First-principles data

Q: What does HSE give for MoSeBr (F-43m)?
A: The calculated band gap is 1.72 eV.